Computed values

La3As4 in I-43d, No. 220 / r²SCAN / V/N: 27 Å3/atom